[r²SCAN+rVV10] TiMoN4H2 (Pm): formation energy = -0.62 eV per atom